First-principles data

1. one Cd atom on a perfect, vacancy-free 1T-HfSe2 ML sheet (freestanding): HSE06+rVV10 on r2SCAN+rVV10 geometries (remark: not checked against measurements; may not be converged) trans-sheet penetration energy barrier measured from the as-landed position 3.92 eV
2. one Ta atom on free-standing monolayer 1T-PtSe2 with one Pt vacancy: r2SCAN+rVV10 (remark: not checked against measurements; may not be converged; the atom pulls one of the sheet's from its place; from below, a trap on the path costs more to leave) through-layer migration barrier for an atom landing on the upper face, relative to its landing site 3.86 eV, bottom-to-top penetration barrier (E_b) from the as-landed adsorbed state 1.04 eV
3. one Mo atom on free-standing pristine monolayer 1H-MoTe2: HSE06+rVV10 on r2SCAN+rVV10 geometries (remark: not checked against measurements; a trap on the path costs more to leave; assumes that the spin changes freely) trans-sheet penetration energy barrier measured from the as-landed position 1.02 eV
4. one Sn atom on free-standing monolayer 1H-WS2 with two neighbouring empty S columns: rev-vdW-DF2 on r2SCAN+rVV10 geometries (remark: not checked against measurements) trans-sheet penetration energy barrier measured from the as-landed position 3.55 eV
5. Sr on free-standing 1L h-BN with a V_B whose 3 under-coordinated rim atoms are replaced by O: rev-vdW-DF2 on r2SCAN+rVV10 geometries (remark: not checked against measurements) trans-sheet penetration energy barrier measured from the as-landed position 3.89 eV
6. single Y atom on free-standing graphene with a mono-H-terminated divacancy (4 rim atoms, one H each): HSE06+rVV10 on r2SCAN+rVV10 geometries (remark: not checked against measurements) trans-sheet penetration energy barrier measured from the as-landed position 1.96 eV, permeation barrier across the sheet, referenced to the lowest-energy site 2.26 eV
7. one Ti atom on defect-free freestanding single-layer 1H-NbS2: rev-vdW-DF2 (remark: not checked against measurements) trans-sheet penetration energy barrier measured from the as-landed position 3.21 eV
8. Cl/V_C-graphene (one Cl atom, single vacancy, free-standing sheet): r2SCAN+rVV10 (remark: r2SCAN+rVV10 missed the one such barrier measured; the atom probably desorbs more easily than it passes) energy barrier from its landing spot through the sheet to the opposite side 4.04 eV
9. one Fe atom on free-standing pristine monolayer GaSe: rev-vdW-DF2 on r2SCAN+rVV10 geometries (remark: not checked against measurements; a trap on the path costs more to leave) trans-sheet penetration energy barrier measured from the as-landed position 0.10 eV
10. one W atom on free-standing nanoporous graphene with a pore made by removing one carbon hexagon, its 6 rim atoms replaced by O: RPBE on r2SCAN+rVV10 geometries (remark: not checked against measurements; assumes that the spin changes freely) trans-sheet penetration energy barrier measured from the as-landed position 1.32 eV
11. lone Ru adatom on a suspended 1T-PtSe2 sheet, one layer thick, with a single Pt vacancy: HSE06+rVV10 on r2SCAN+rVV10 geometries (remark: not checked against measurements; a trap on the path costs more to leave; from below, a trap on the path costs more to leave; assumes that the spin changes freely) through-layer migration barrier for an atom landing on the upper face, relative to its landing site 0.70 eV, bottom-to-top penetration barrier (E_b) from the as-landed adsorbed state 4.01 eV
12. one silver atom on an unsupported, defect-free hexagonal bilayer of SiO2: RPBE on r2SCAN+rVV10 geometries (remark: not checked against measurements) trans-sheet penetration energy barrier measured from the as-landed position 1.16 eV, permeation barrier across the sheet, referenced to the lowest-energy site 0.52 eV
13. isolated Cs atom on substrate-free 1H-MoS2 single layer with a same-side S vacancy pair on nearest-neighbour sites of the upper face: rev-vdW-DF2 on r2SCAN+rVV10 geometries (remark: not checked against measurements) through-layer migration barrier for an atom landing on the upper face, relative to its landing site 11.63 eV, bottom-to-top penetration barrier (E_b) from the as-landed adsorbed state 11.38 eV
14. one Cu atom on defect-free freestanding single-layer 1H-NbS2: r2SCAN+rVV10 on rev-vdW-DF2 geometries (remark: not checked against measurements; noisy, as this method makes the sheet falsely magnetic) trans-sheet penetration energy barrier measured from the as-landed position 3.12 eV
15. Ru/1H-MoTe2 monolayer with one upper-face Te monovacancy (one Ru atom, no substrate): rev-vdW-DF2 on r2SCAN+rVV10 geometries (remark: not checked against measurements; from below, a trap on the path costs more to leave) through-layer migration barrier for an atom landing on the upper face, relative to its landing site 3.07 eV
16. one Sn atom on free-standing monolayer 1T-SnS2 with two S vacancies, one in each face and as close as they can be: RPBE on r2SCAN+rVV10 geometries (remark: not checked against measurements; a trap on the path costs more to leave) trans-sheet penetration energy barrier measured from the as-landed position 1.01 eV
17. single Hf adatom on free-standing graphene containing a reconstructed V2(555-777) divacancy: r2SCAN+rVV10 (remark: not checked against measurements; assumes that the spin changes freely) trans-sheet penetration energy barrier measured from the as-landed position 3.47 eV
18. single Ru atom on a freestanding h-BN sheet, one layer thick, with one B atom removed: HSE06+rVV10 on r2SCAN+rVV10 geometries (remark: not checked against measurements; leaving the opening costs more) trans-sheet penetration energy barrier measured from the as-landed position 2.15 eV
19. one Cr atom on a perfect, vacancy-free 1T-TiS2 ML sheet (freestanding): r2SCAN+rVV10 (remark: not checked against measurements; assumes that the spin changes freely) trans-sheet penetration energy barrier measured from the as-landed position 2.22 eV
20. one Al atom on free-standing graphene with a Stone-Wales defect: r2SCAN+rVV10 (remark: not checked against measurements) trans-sheet penetration energy barrier measured from the as-landed position 4.12 eV
21. Co/1H-WS2 free-standing monolayer with a four-S vacancy cluster made of two adjacent empty columns (one Co atom): HSE06+rVV10 on r2SCAN+rVV10 geometries (remark: not checked against measurements; assumes that the spin changes freely) trans-sheet penetration energy barrier measured from the as-landed position 2.65 eV
22. single Pt atom on freestanding monolayer 1H-MoSe2 with a V_Mo defect: r2SCAN+rVV10 (remark: not checked against measurements; leaving the opening costs more) trans-sheet penetration energy barrier measured from the as-landed position 0.18 eV
23. one Fe atom on a free-standing octahedral (1T) PtSe2 monolayer missing one Se atom from the upper face and a nearest Se atom from the lower face: RPBE on r2SCAN+rVV10 geometries (remark: not checked against measurements; leaving the opening costs more) trans-sheet penetration energy barrier measured from the as-landed position 0.55 eV
24. one Ag atom on a free-standing octahedral (1T) HfSe2 monolayer missing one Se atom from the upper face and a nearest Se atom from the lower face: rev-vdW-DF2 on r2SCAN+rVV10 geometries (remark: not checked against measurements; the empty opening is metastable; leaving the opening costs more) trans-sheet penetration energy barrier measured from the as-landed position 1.00 eV